Calculated properties

formula & space group & system & functional & result \\
\hline
trigonal PbSi$_{3}$C$_{3}$Sn & P3m1 & +4.5% [1$\bar{1}$00]/[0001] shear strain & rVV10 & mean distance to the nearest neighbour 2.081 Å; shortest distance from C to its first shell of neighbours 1.914 Å; longest distance from C to its first shell of neighbours 1.934 Å \\
tetragonal K2SnBr6 & P4/mnc & +2% uniaxial strain along [100], other dimensions held & DFT-PBE & mean distance to the nearest neighbour 2.846 Å; shortest distance from K to its first shell of neighbours 3.512 Å; longest distance from K to its first shell of neighbours 3.853 Å \\
orthorhombic InGaPSb & Pmm2 & same cell size and shape as InGaAsSb & DFT-PBE & mean distance to the nearest neighbour 2.614 Å; mean distance from the P site to its 4 nearest neighbours 2.601 Å \\
2H-WSSe & P6$_{3}$mc & +5.4% [0001]/[11$\bar{2}$0] shear strain & PBE+D3(BJ) & mean distance to the nearest neighbour 2.448 Å; shortest distance from Se to its first shell of neighbours 2.527 Å; longest distance from Se to its first shell of neighbours 2.533 Å \\
trigonal Mo$_{2}$ZrVSe$_{8}$ & P$\bar{3}$m1 & same cell size and shape as Hf$_{2}$ZrVSe$_{8}$ & rVV10 & mean distance to the nearest neighbour 2.651 Å; mean distance from the Mo site to its 6 nearest neighbours 2.648 Å \\
orthorhombic Cs$_{3}$K$_{3}$O$_{2}$Br$_{2}$ & Fmmm & same cell size and shape as Cs$_{3}$Rb$_{3}$O$_{2}$Br$_{2}$ & DFT-PBE & mean distance to the nearest neighbour 3.072 Å; mean distance from the K site to its 2 nearest neighbours 2.777 Å \\
orthorhombic ordered Sn$_{0.5}$Si$_{0.5}$O$_{2}$ & Cmmm & under biaxial strain of +1% in the (001) plane, other dimensions fixed & DFT-PBEsol & mean distance to the nearest neighbour 1.852 Å; shortest distance from Si to its first shell of neighbours 1.781 Å; longest distance from Si to its first shell of neighbours 1.871 Å \\
monoclinic ordered NiGe$_{0.625}$Si$_{0.375}$ & Pm & +4.5% [100]/[010] shear strain & DFT-PBE & mean distance to the nearest neighbour 2.325 Å; shortest distance from Ge to its first shell of neighbours 2.345 Å; longest distance from Ge to its first shell of neighbours 2.868 Å \\
tetragonal Fe$_{2}$Pt$_{3}$ & I4/mmm & same cell size and shape as Fe$_{2}$Ni$_{3}$ & DFT-PBE & mean distance to the nearest neighbour 2.464 Å; mean distance from the Pt site to its 12 nearest neighbours 2.532 Å \\
trigonal MoSiC$_{2}$ & P3m1 & under biaxial strain of +4.5% in the (11$\bar{2}$0) plane, other dimensions fixed & DFT-PBEsol & mean distance to the nearest neighbour 1.972 Å; shortest distance from Si to its first shell of neighbours 1.923 Å; longest distance from Si to its first shell of neighbours 2.033 Å \\
AgInFe2Te4 & I-42m & +1.5% biaxial strain in the (001) plane, other dimensions held & DFT-PBEsol & mean distance to the nearest neighbour 2.626 Å; shortest distance from Fe to its first shell of neighbours 2.566 Å; longest distance from Fe to its first shell of neighbours 2.566 Å \\
rhombohedral ZnGeN$_{2}$ & R3m & same cell size and shape as ZnSiN$_{2}$ & PBE+D3(BJ) & mean distance to the nearest neighbour 1.827 Å; mean distance from the Ge site to its first shell of neighbours 1.746 Å \\